Simulation summary

With PET-OMat-S (machine-learned potential), we obtain for Ti2ZrVGe2 [P-4m2] an elastic constant C44 of 59.63 GPa and a Poisson's ratio (Hill average) of 0.380.
With PET-OMat-S (machine-learned potential), we obtain for In3Ga4P4As3 [R3m] an elastic constant C44 of 30.50 GPa, a Poisson's ratio (Hill average) of 0.261, a Vickers hardness (empirical estimate) of 5.178 GPa, a longitudinal speed of sound in a polycrystal of 4.745 km/s, a transverse speed of sound in a polycrystal of 2.700 km/s and an elastic Debye temperature of 307.6 K.
Calculations on TiNi2Si2 [I4/mmm] with MACE-MPA-0 (machine-learned potential) yield an elastic constant C44 of 89.67 GPa, a Poisson's ratio (Hill average) of 0.292, a longitudinal speed of sound in a polycrystal of 6.985 km/s, a transverse speed of sound in a polycrystal of 3.788 km/s and an elastic Debye temperature of 533.5 K.
With PET-OMat-S (machine-learned potential), we obtain for MgZnSn2As4 [I-4] an elastic constant C44 of 32.80 GPa, a Poisson's ratio (Hill average) of 0.291, a longitudinal speed of sound in a polycrystal of 4.148 km/s, a transverse speed of sound in a polycrystal of 2.253 km/s and an elastic Debye temperature of 248.1 K.
Calculations on MgAg2Sn [P4/mmm] with PET-OMAD-S (machine-learned potential) yield an elastic constant C44 of 22.28 GPa, a Poisson's ratio (Hill average) of 0.354, a longitudinal speed of sound in a polycrystal of 3.602 km/s, a transverse speed of sound in a polycrystal of 1.713 km/s and an elastic Debye temperature of 215.4 K.
Calculations on Pb3CdSnS5 [R3m] with PET-OMat-S (machine-learned potential) yield an elastic constant C44 of 27.80 GPa, a Poisson's ratio (Hill average) of 0.337, a longitudinal speed of sound in a polycrystal of 3.532 km/s, a transverse speed of sound in a polycrystal of 1.751 km/s and an elastic Debye temperature of 199.2 K.
Calculations on CaZnBr2 [R-3m] with WC yield an elastic constant C44 of -2.22 GPa.
Calculations on TlScTe2 [R3m] with LDA yield an elastic constant C44 of 26.16 GPa, a Poisson's ratio (Hill average) of 0.274, a longitudinal speed of sound in a polycrystal of 3.202 km/s, a transverse speed of sound in a polycrystal of 1.787 km/s and an elastic Debye temperature of 191.7 K.